First-principles data

PBE+D3(BJ) run on CdI2-type MgBr2 (P-3m1, no. 164), indium incorporated on the magnesium sublattice (In_Mg), 11.1% In doping, -0.5% biaxial strain in the (0001) plane finished: unit-cell edge length a = 3.795 Å, c = 6.343 Å, ⟨d⟩ from the doped site to its 6 NNs = 2.851 Å, atomic volume change ΔΩ/Ω0 = 0.836 %
PBE run on (001)-oriented ScAlO3 perovskite surface (Pnma, no. 62), 9.9 Å thick film finished: electron affinity χ = 2.82 eV
PBE+D3(BJ) run on AlAs, neutral arsenic-site vacancy (V_As), supercell size: 32 atoms (remark: doubtful) finished: total magnetization of the cell = 0.324 μ_B, largest single-site spin moment (m_max) = 0.013 μ_B
PBE run on (0001)-oriented rhombohedral InGaO3 surface (R-3, no. 148), 19.1 Å thick film finished: electron affinity χ = 4.58 eV
r2SCAN run on monoclinic In2GaAl3As6 (Cm, no. 8) finished: formation enthalpy = -0.50 eV atom⁻¹
PBE run on monoclinic Sc4In2GaAlN8 (Cm, no. 8) (remark: doubtful: it includes the strain energy of another functional's geometry) finished: formation enthalpy = -0.96 eV atom⁻¹
PBE run on (110)-oriented Heusler LuCu2In surface, 9.3 Å thick film finished: workfunction = 3.87 eV
r2SCAN run on (11-20)-oriented rhombohedral CsLuS2 surface (R-3m, no. 166), 7.9 Å thick film finished: calculated energy gap = 2.88 eV
PBE+D3(BJ) run on rhombohedral InAlO3 (R32, no. 155) finished: electron effective mass = 0.26 m_e
r2SCAN run on monoclinic HfVS4 (C2/m, no. 12), two-dimensional (2D) nanosheet, 1 ML finished: net spin moment = 0.17 μ_B/atom
HSE06@PBE run on (10-10)-oriented AlN surface, 8.1 Å thick film finished: valence band maximum below the vacuum level = 6.54 eV [expt.: AlN (P63mc): ionisation energy = 9.5 eV (air-exposed epitaxial film, unchanged after sputter and anneal, synchrotron ARUPS)]
PBE+D3(BJ) run on hexagonal InTe (P-6m2, no. 187), two-dimensional (2D) nanosheet, 2-layer stack finished: hole conductivity effective mass (directional harmonic mean) = 1.319 m_e
PBE run on (110)-oriented chalcopyrite CuGaSe2 surface, 8.0 Å thick film finished: calculated energy gap = 1.00 eV [expt.: bulk CuGaSe2 (chalcopyrite, I-42d): band gap = 1.7 eV (298 K)]
PBEsol run on CuInO2 (R3m), (11-20) surface, 7.0 Å film finished: electron affinity χ = 4.61 eV
PBE run on TiNbRu2 (P4/mmm) finished: near-Fermi-level density of states (DOS, window half-width ≈ 0.2 eV) = 0.746 states/eV per atom, mean Fermi velocity ⟨vF⟩ = 3.547 10⁵ m/s
B3LYP run on rhombohedral SnGe3Se2Te2 (R3m, no. 160), neutral selenium-site vacancy (V_Se) (next to 3 Ge and 3 Sn), supercell size: 32 atoms (remark: doubtful) finished: calculated largest energy gap near the Fermi level = 0.564 eV